InGaZnO4 in the amorphous phase, O atom (bonded to 2 In and 2 Zn; 2.98 Å from the defect) at an O vacancy holding one H (charge -1; as H on metal; the missing O was bonded to 1 In, 1 Ga and 1 Zn; nearest metals In at 1.6 Å, Ga at 1.7 Å, Zn at 2.5 Å, Zn at 2.7 Å and Ga at 3.7 Å)
functional: LAK on r2SCAN geometries
remark: such values missed their lab check; a learned potential made the glass; metals trap two of the electrons, and in HSE06 such forms are almost never as stable as charge +1; the sign means little, as η is near 1
¹⁷O quadrupole coupling C_Q (eQV_zz/h): 1.02 MHz